{"formula": "Zr2RhZn", "sg": "P4/mmm", "xc": "r2SCAN meta-GGA", "real relative permittivity (n² − k²) at 633 nm": -4.7, "ε2 at 633 nm": 23}
{"formula": "LaPd2Bi2", "sg": "P4/nmm", "xc": "r²SCAN+rVV10", "ħω_p [eV]": 3.80, "rms Fermi velocity ⟨v_F²⟩^(1/2) [×10⁵ m/s]": 5.61, "product of electrical resistivity ρ and carrier mean free path λ [×10⁻¹⁶ Ω m²]": 21.0, "lowest plasma frequency ωp [eV]": 3.17, "maximum plasma energy ħω_p [eV]": 4.07, "resistivity × MFP along the best axis [×10⁻¹⁶ Ω m²]": 18.2}
{"formula": "LaInGeSe4", "sg": "P21", "xc": "r²SCAN+rVV10", "average atomic basin volume of lanthanum from Bader analysis [Å3]": 22.1, "average atomic basin volume of indium from Bader analysis [Å3]": 28.7, "average atomic basin volume of germanium from Bader analysis [Å3]": 14.9, "average atomic basin volume of selenium from Bader analysis [Å3]": 33.3}
{"formula": "Cr(BF4)2", "sg": "C2/m", "xc": "r²SCAN+U+rVV10", "convex hull distance ΔE_hull [meV/atom]": 38, "D_calc [g/cm3]": 3.00}
{"formula": "YCoF5", "sg": "C2/c", "xc": "HSE06 hybrid DFT", "calculated electronic band gap [eV]": 5.1}
{"formula": "Ba2CeAg2Se5", "sg": "C2/m", "xc": "r²SCAN+rVV10 shifted to the HSE06 gap", "refractive index at 589 nm in a direction 4° from the a axis": 3.05, "refractive index n along [010] at λ = 589 nm": 3.17, "refractive index approximately perpendicular to (001) at a wavelength of 589 nm": 3.60}
{"formula": "ScPtGe", "sg": "P63mc", "xc": "r2SCAN meta-GGA", "Sc 3d partial density of states at the Fermi level per eV per Sc atom": 0.64, "Pt 5d partial density of states at the Fermi level per eV per Pt atom": 0.32, "Ge 4s partial density of states at the Fermi level per eV per Ge atom": 0.018, "Ge 4p partial density of states at the Fermi level per eV per Ge atom": 0.45}
{"formula": "La6RuPd2", "sg": "P21/c", "xc": "r2SCAN meta-GGA", "ħω_p [eV]": 1.77, "rms Fermi velocity ⟨v_F²⟩^(1/2) [×10⁵ m/s]": 1.96, "product of electrical resistivity ρ and carrier mean free path λ [×10⁻¹⁶ Ω m²]": 33.4, "lowest plasma frequency ωp [eV]": 1.61, "maximum plasma energy ħω_p [eV]": 1.93, "resistivity × MFP along the best axis [×10⁻¹⁶ Ω m²]": 28.1}
{"formula": "Ni3Ga2Te2", "sg": "R-3m", "xc": "r2SCAN meta-GGA", "ρλ figure of merit along the worst transport axis [×10⁻¹⁶ Ω m²]": 36.1}
{"formula": "MgRh2P2", "sg": "I4/mmm", "xc": "r2SCAN meta-GGA", "interband ε2 at 0.5 eV": 47, "interband ε2 at 0.75 eV": 36, "interband ε2 at 1 eV": 28, "interband ε2 at 1.25 eV": 23, "interband ε2 at 1.5 eV": 24, "interband ε2 at 2 eV": 16}
{"formula": "LiCa4F10", "sg": "C2/m", "xc": "r2SCAN meta-GGA", "average atomic basin volume of lithium from Bader analysis [Å3]": 3.1, "average atomic basin volume of calcium from Bader analysis [Å3]": 11.3, "average atomic basin volume of fluorine from Bader analysis [Å3]": 14.1}
{"formula": "MgGa2Sn", "sg": "P4/mmm", "xc": "r2SCAN meta-GGA", "total DOS at the Fermi energy calculated with SOC [per eV per atom]": 0.38}
{"formula": "Sr3Ce2HfP6", "sg": "C2/m", "xc": "r²SCAN+rVV10", "convex hull distance ΔE_hull [meV/atom]": 10, "cohesive energy (E_coh) [eV atom⁻¹]": 5.00, "D_calc [g/cm3]": 5.00, "formation energy with SOC [eV atom⁻¹]": -1.465}
{"formula": "Co2Ni3Ir", "sg": "Cmmm", "xc": "r2SCAN meta-GGA", "C44 [GPa]": 151, "C55 [GPa]": 134, "C66 [GPa]": 178}
{"formula": "K2NaTlO3", "sg": "P21/c", "xc": "r2SCAN meta-GGA", "enthalpy of formation [eV atom⁻¹]": -1.3}
{"formula": "Pd2CuAgAu4", "sg": "P4/mmm", "xc": "r2SCAN meta-GGA", "density of electronic states at εF [per eV per atom]": 0.31}